DFT results

HSE06 hybrid DFT run on Sn5TeSe5 [P-1], neutral Sn vacancy (site 1 of 3), 33-atom cell, from the pure elements (remark: doubtful: it includes the strain energy of another functional's geometry) finished: formation energy = 0.5 eV
DFT (PBEsol) run on YZrCu2Ga2 [P-6m2], (11-20) face, thickness t = 6.4 Å finished: work function = 4.2 eV
r2SCAN meta-GGA run on Cd2OS [Cmc21], (110) surface, 7.0 Å film (remark: doubtful: the cells may differ in a second way, such as a distortion that only some of them made, so their differences needn't come from the stated change) finished: calculated smallest direct gap = 1.644 eV
r2SCAN meta-GGA run on ZB indium monophosphide, Li replacing In, substituted fraction x = 1/16 finished: lattice constant a = 5.881 Å, mean distance from the doped site to its 4 nearest neighbours = 2.450 Å, change in volume per atom = -1.145 %
r2SCAN meta-GGA run on A15 Nb3Pt [Pm-3n], Ru replacing Pt, dopant: Ru, 12.5% finished: density of states within about 0.4 eV of the Fermi level = 0.978 states/eV per atom
DFT (PBEsol) run on CaTiF6 (calcium fluorotitanate), (001) slab, ≈8-Å-thick layer finished: lattice constant a = 5.817 Å, mean distance to the nearest neighbour = 1.900 Å, height between the outermost atoms = 8.053 Å
r²SCAN+D3(BJ) run on Ga2Te3Se2 [C2/m] (remark: doubtful: the cell and its end members may not have kept one structure) finished: energy of mixing from Ga2Se5 and Ga2Te5 in the C2/m structure = 1.583 meV/atom
PET-OMat-S (machine-learned potential) run on In2TeS4 [I4/m], (100) face, thickness t = 10.9 Å finished: surface energy = 0.2 J/m²
r2SCAN meta-GGA run on Pd7InSb2As2 [C2/m], Ga replacing As, substituted fraction x = 1/8 finished: substitution energy = 0.5 eV
HSE06 hybrid DFT run on In2SSe2, 2D sheet finished: calculated widest gap near the Fermi level = 2.450 eV, calculated gap between filled and empty levels = 2.450 eV
DFT (PBEsol) run on MgSc2Pd4Sn [R-3m], (11-20) face, thickness t = 4.6 Å finished: calculated band gap = 0.0 eV
OFR2 run on Fe3Ga2 [R-3m] finished: density of states within about 0.2 eV of the Fermi level = 0.604 states/eV per atom, spin polarisation near the Fermi level = -34.27 %, largest spin moment on one atom = 2.334 μB